DFT results

formula, space group, system, functional, remark, result, experiment
W6Mo, R-3, -, MACE-MPA-0 (machine-learned potential), -, Hill shear modulus 147.1 GPa; Young's modulus E in the Hill approximation 388.2 GPa; elastic stiffness constant C11 548.1 GPa; elastic stiffness constant C12 256.2 GPa; elastic stiffness constant C13 268.8 GPa; elastic stiffness constant C33 541.1 GPa, -
NaYS2, R-3m, "(11-20) surface, 3.9 Å film", DFT-PBEsol, -, γ_surf 0.7 J/m², -
Be2CaAsP, "C2/m, no. 12", -, PBE+D3, -, atomic volume 16 Å^3/atom, -
CuCo2, "P-3m1, no. 164", -, DFT-PBE, -, mean density of states in a window of roughly ±0.4 eV centred on E_F 0.814 states/eV per atom; spin polarization P close to the Fermi level -55.80 %; highest spin moment of any atom 1.581 Bohr magnetons, -
ordered Zr0.5Ti0.5C (11-20) surface, "R-3m, no. 166", 8.0 Å thick film, DFT-r2SCAN, -, mean density of states in a window of roughly ±0.2 eV centred on E_F 0.349 states/eV per atom, -
GeSiN2O, Cc, -, DFT-PBE, -, electron effective mass 0.44 m_e, -
EuLu3Hg2Cd2, P-4m2, -, MACE-MPA-0 (machine-learned potential), -, atomic volume 26 Å^3/atom, -
Tl, "P6_3/mmc, no. 194", "neutral O at an interstitial site (O_i), -1% biaxial strain in the (0001) plane, 36-atom supercell", DFT-PBE, -, largest atomic shift in the host crystal 0.082 Å, -
SnHfO4, "Pmmm, no. 47", -, DFT-PBEsol, -, ΔE_f -2.7 eV/atom, -
B3NP2, Imm2, "(100) surface, 7.5 Å film", SCAN, -, electron affinity χ 4.6 eV, -
ordered InTe0.5Se0.5, -, two-dimensional crystal, WC, doubtful, electron affinity χ 4.1 eV, -
corundum-type Ga2O3 (0001) surface, -, 9.0 Å thick film, DFT-r2SCAN, -, computed electronic band gap 3.6 eV, "bulk Ga2O3 (α, corundum, R-3c): band gap 5.1 eV"